DFT results

Within HSE06, trilithium tantalate in Pmn2<sub>1</sub>, orthorhombic is found to have an optical dielectric constant of 2.90, an optical index n of 1.70, an optical birefringence of 0.053, an optical reflectivity at photon energies below E<sub>g</sub> of 0.067 and an electronic polarizability of 8.26 Å³ per formula unit.
Within HSE06, double perovskite Eu<sub>2</sub>IrMgO<sub>6</sub> is found to have an optical dielectric constant of 6.34, an optical index n of 2.52, an optical birefringence of 0.349, an optical reflectivity at photon energies below E<sub>g</sub> of 0.186 and an electronic polarizability of 18.2 Å³ per formula unit.
FK<sub>5</sub>La<sub>4</sub>O<sub>16</sub>Si<sub>4</sub> in I-4, tetragonal was studied in r²SCAN, where its optical dielectric constant equals 3.11, its lattice contribution to the static dielectric constant equals 9.06, its optical index n equals 1.76, its optical birefringence equals 0.003, its optical reflectivity at photon energies below E<sub>g</sub> equals 0.076 and its electronic polarizability equals 42.7 Å³ per formula unit.
TlSbP2S6 in P21 was studied in HSE06, where its optical dielectric constant equals 6.30, its optical index n equals 2.51, its optical birefringence equals 0.198, its optical reflectivity at photon energies below E<sub>g</sub> equals 0.185 and its electronic polarizability equals 37.0 Å³ per formula unit.
As<sub>4</sub>BeCdGe<sub>2</sub> in I-4, tetragonal was studied in r²SCAN, where its optical dielectric constant equals 13.0, its lattice contribution to the static dielectric constant equals 1.70, its optical index n equals 3.61, its optical birefringence equals 0.071, its optical reflectivity at photon energies below E<sub>g</sub> equals 0.321 and its electronic polarizability equals 34.3 Å³ per formula unit.
Within r2SCAN and r2SCAN+rVV10, Sr3SnS4 in Pmm2 is found to have an optical dielectric constant of 6.67, a lattice contribution to the static dielectric constant of 20.0, an optical index n of 2.58, an optical birefringence of 0.390, an optical reflectivity at photon energies below E<sub>g</sub> of 0.195 and an electronic polarizability of 33.4 Å³ per formula unit.
MgMnO<sub>6</sub>Te in P312, trigonal was studied in HSE06, where its optical dielectric constant equals 4.28, its optical index n equals 2.07, its optical birefringence equals 0.395, its optical reflectivity at photon energies below E<sub>g</sub> equals 0.121 and its electronic polarizability equals 12.1 Å³ per formula unit.
Within HSE06, Ca2CrNbO6 in I4/m is found to have an optical dielectric constant of 4.68, an optical index n of 2.16, an optical birefringence of 0.026, an optical reflectivity at photon energies below E<sub>g</sub> of 0.135 and an electronic polarizability of 15.2 Å³ per formula unit.
Within r²SCAN, Bi<sub>2</sub>ILaO<sub>4</sub> in P4/mmm, tetragonal is found to have an optical dielectric constant of 6.08, a lattice contribution to the static dielectric constant of 28.1, an optical index n of 2.47, an optical birefringence of 0.251, an optical reflectivity at photon energies below E<sub>g</sub> of 0.179 and an electronic polarizability of 23.6 Å³ per formula unit.
Within r²SCAN, KBe2B3O7 in C2/c is found to have an optical dielectric constant of 2.45, a lattice contribution to the static dielectric constant of 2.41, an optical index n of 1.56, an optical birefringence of 0.097, an optical reflectivity at photon energies below E<sub>g</sub> of 0.048 and an electronic polarizability of 10.8 Å³ per formula unit.
Within r²SCAN, BiGaO<sub>6</sub>Te in P-31c, trigonal is found to have an optical dielectric constant of 4.66, a lattice contribution to the static dielectric constant of 19.7, an optical index n of 2.16, an optical birefringence of 0.012, an optical reflectivity at photon energies below E<sub>g</sub> of 0.134 and an electronic polarizability of 15.2 Å³ per formula unit.
Within HSE06, silver gallium germanium sulfide in I-4, tetragonal is found to have an optical dielectric constant of 5.38, an optical index n of 2.32, an optical birefringence of 0.003, an optical reflectivity at photon energies below E<sub>g</sub> of 0.158 and an electronic polarizability of 22.6 Å³ per formula unit.
Within HSE06, GeSe<sub>2</sub>Zn in P3m1, trigonal is found to have an optical dielectric constant of 9.91, an optical index n of 3.15, an optical birefringence of 0.236, an optical reflectivity at photon energies below E<sub>g</sub> of 0.268 and an electronic polarizability of 16.5 Å³ per formula unit.
FeRuTe4 in P2/m was studied in r²SCAN, where its optical dielectric constant equals 19.3, its lattice contribution to the static dielectric constant equals 6.63, its optical index n equals 4.39, its optical birefringence equals 0.569, its optical reflectivity at photon energies below E<sub>g</sub> equals 0.395 and its electronic polarizability equals 27.3 Å³ per formula unit.
Within HSE06, H<sub>4</sub>Mg<sub>3</sub>O<sub>9</sub>Si<sub>2</sub> in P31m, trigonal is found to have an optical dielectric constant of 2.40, an optical index n of 1.55, an optical birefringence of 0.007, an optical reflectivity at photon energies below E<sub>g</sub> of 0.047 and an electronic polarizability of 13.4 Å³ per formula unit. Experiment gives it a size of the birefringence of 0.008 (lizardite, at 589 nm). Experiment gives H4Mg3O9Si2 (antigorite) a refractive index of 1.55 (at 589 nm, single value).
Within r2SCAN+U and HSE06, CoMgMnO<sub>4</sub> in P2/m, monoclinic is found to have an optical dielectric constant of 4.46, a lattice contribution to the static dielectric constant of 6.13, an optical index n of 2.11, an optical birefringence of 0.551, an optical reflectivity at photon energies below E<sub>g</sub> of 0.128 and an electronic polarizability of 9.37 Å³ per formula unit.